crystal & symmetry & case & theory & remark & result \\
\hline
Si & - & substitutional carbon impurity adjacent to cobalt at an interstitial site, charge 0, spin 1/2, about C2v symmetry, nucleus: Si with 4 Si at 2.35 to 2.40 Å and 1 Co at 2.50 Å, 2.5 Å from the atom with the most spin & PBEsol on HSE06 geometries & - & net spin on the atom (in its Voronoi cell) -0.012 electrons \\
monoclinic HfO2 & P21/c & vacancy of O, charge -1, spin 1/2, on the O site with 4 Hf at a mean 2.20 Å, about C1 symmetry, nucleus: Hf with 6 O at 2.09 to 2.21 Å, 3.26 Å from the atom with the most spin & DFT-HSE06 & - & net spin on the atom (in its Voronoi cell) 0.202 electrons; net s spin on the atom (in its PAW sphere) 0.001 electrons; net p spin on the atom (in its PAW sphere) 0.003 electrons; net d spin on the atom (in its PAW sphere) 0.141 electrons \\
beta-SiC & - & substitutional boron on the silicon site, 3C polytype, charge 0, spin 1/2, about C3v symmetry, nucleus: Si with 4 C at 1.86 to 1.90 Å, 1.86 Å from the atom with the most spin, mean of 3 alike & r²SCAN on HSE06 geometries & - & net spin on the atom (in its Voronoi cell) 0.004 electrons \\
α-quartz SiO$_{2}$ & - & substitutional phosphorus on the silicon site adjacent to the oxygen vacancy, charge 0, spin 1/2, about C1 symmetry, nucleus: P with 3 O at 1.60 to 1.64 Å, part of the defect, 2.62 Å from the atom with the most spin & DFT-HSE06 & - & net spin on the atom (in its Voronoi cell) 0.284 electrons; net s spin on the atom (in its PAW sphere) 0.076 electrons; net p spin on the atom (in its PAW sphere) 0.083 electrons; net d spin on the atom (in its PAW sphere) 0.024 electrons \\
β-Si$_{3}$N$_{4}$ & - & substitutional arsenic on the nitrogen site, charge -1, spin 1/2, on the N site with 3 Si at a mean 1.74 Å, about C1 symmetry, nucleus: Si with 4 N at 1.71 to 1.74 Å, 3.2 Å from the atom with the most spin & DD-PBE0 on HSE06 geometries & this charge is never the stable one & net spin on the atom (in its Voronoi cell) 0.034 electrons \\